First-principles data

Compound  Symmetry  System  Method  Remark  Result
vacant As site close to the coherent, pseudomorphic In0.5Ga0.5As/InP(001) interface  -  0.8 Å into the In0.5Ga0.5As from interface 1, at a site bonded to 1 Ga + 3 In, Fermi level at the VBM of In0.5Ga0.5As, against grey As  HISS  one site in one model; not checked against measurements  formation energy (charge +3) 2.65 eV; formation energy (charge +2) 2.78 eV; formation energy (charge +1) 2.51 eV; formation energy (charge 0) 3.38 eV; formation energy (charge -1) 4.23 eV
Ru(acac)3 adsorbed on Ru(10-15) precovered with 5.9 CO per nm²  -  1.69 nm² cell, acac: acetylacetonate  r2SCAN+rVV10//rev-vdW-DF2  the same calculation in rev-vdW-DF2 missed its lab check on clean surfaces  adsorption energy (negative if bound) -5.19 eV; change in adsorption energy from the clean surface (positive if weaker) 1.23 eV
V_O–NH complex near the m-HfO2(001)/a-SiO2 interface  -  2.0 angstroms inside the SiO2 (amorphous) from interface 1  HSE06 hybrid DFT  one site in one model  net spin moment (charge state +3) 1 μB; largest Hirshfeld spin of one atom, on N (charge state +3) 0.45 μB
isolated palladium adatom on TiN(111) with NH groups filling all nitrogen sites of the next growth layer  -  -  rev-vdW-DF2  the same calculation in r2SCAN+rVV10 missed its lab check on barriers; an idealized termination  hopping diffusion barrier in the easiest direction 0.073 eV
alpha-alumina  -  pair made of substitutional Si on the Al site and a H interstitial, total magnetic moment 1 μB for q = -1 and 0 μB for q = -2, metastable configuration at q = -2  DD-r2SCAN  such values missed their lab check  emission width at 0 K (hole capture at charge -2) 0.85 eV
one HF molecule on free-standing graphene with a six-atom hole (one ring)  -  dissociated and chemisorbed  rev-vdW-DF2 on r2SCAN+rVV10 geometries  one such state, which may not be the lowest  size of the largest atomic moment that opposes the main one (in its PAW sphere) 0.52 μB; size of the largest atomic moment (in its PAW sphere) 0.53 μB
aqueous reaction [Mn(H2O)6]2+ + C10H12N2O84- ⇄ [Mn(C10H12N2O8)(H2O)]2- + 5 H2O  -  ligand, in any protonation state: ethylenediaminetetraacetate  ωB97M-V/SMD//B3LYP-D4 with no outer waters  this method missed its lab check; the method's mean absolute error on like measurements is 9.3 log units  log10 of the binding constant at 25 °C 40.9; standard Gibbs energy of reaction at 25 °C -233.7 kJ/mol
amorphous Ga-Zn oxide (Ga:Zn = 5:1)  -  O atom (bonded to 2 Ga and 1 Zn at 1.85 to 1.99 Å), defect-free, quenched sample 6  HSE06 on r2SCAN geometries  such values missed their lab check; a learned potential made the glass  quadrupole coupling C_Q of ¹⁷O 5.16 MHz
wet-etch step in which water cleaves the Hf-O bond of HfF3-OSi(OH)3 (cluster model of Hf silicate)  -  model with 3 extra explicit waters, bond hydrolysis in pure water  ωB97M-V/SMD//B3LYP-D4  this method missed its lab check; the change with temperature is unreliable; the metal has fewer neighbors than in many solids, so may react far more easily than its film; the metal may hold too few waters; ωB97M-V's barriers on metals are below measured ones; forms with a further bridge, which can be much lower, were left out  Gibbs energy barrier at 80 °C (largest rise from the reactants or any minimum reached first) 59.1 kJ/mol; log10 of the Eyring rate per bond in s⁻¹ (80 °C, in pure water) 4.1; Gibbs energy barrier at 160 °C (largest rise from the reactants or any minimum reached first) 60.3 kJ/mol; log10 of the Eyring rate per bond in s⁻¹ (160 °C, in pure water) 5.7
monoclinic HfO2  P21/c  Sr on Hf's site next to W on Hf's site, charge -1, spin 1/2, about C1 symmetry, nucleus: W with 7 O at 1.88 to 2.23 Å, part of the defect and with the most spin  HSE06 hybrid DFT  -  net spin on the atom (in its Voronoi cell) 0.741 electrons; net s spin on the atom (in its PAW sphere) 0.040 electrons; net p spin on the atom (in its PAW sphere) 0.003 electrons; net d spin on the atom (in its PAW sphere) 0.720 electrons; net f spin on the atom (in its PAW sphere) 0.001 electrons
amorphous In-Ga-Zn oxide (In:Ga:Zn = 2:3:1)  -  O atom (bonded to 1 In and 2 Ga; 3.24 Å from the defect) at interstitial H (charge +1; as a hydroxyl; nearest metals Ga at 2.5 Å, Zn at 2.6 Å, Zn at 2.8 Å, In at 2.9 Å and In at 2.9 Å)  HSE06 on r2SCAN geometries  such values missed their lab check; a learned potential made the glass  quadrupole coupling C_Q of ¹⁷O 6.13 MHz
non-crystalline SiO2 layer over a non-crystalline InGaZnO4 underlayer  -  added O atom (bonded to 1 O at 1.41 Å, 1 Zn at 2.01 Å and 1 In at 2.33 Å; 6.2 Å into the amorphous InGaZnO4 from the interface) at interstitial O (charge +2; 6.2 Å into the amorphous InGaZnO4 from the interface) in a stack  PBEsol ΔSCF on HSE06 geometries  atoms' shifts narrowly missed their lab check; one small model of the interface; includes a wider rearrangement of the stack; an unsure alignment; atoms move off their sites  core-level O 1s binding-energy shift (relative to the mean line inside the amorphous InGaZnO4 without the defect) 2.01 eV; initial-state part of the O 1s shift (relative to the mean line inside the amorphous InGaZnO4 without the defect) 1.96 eV; final-state (screening) part of the O 1s shift (relative to the mean line inside the amorphous InGaZnO4 without the defect) 0.05 eV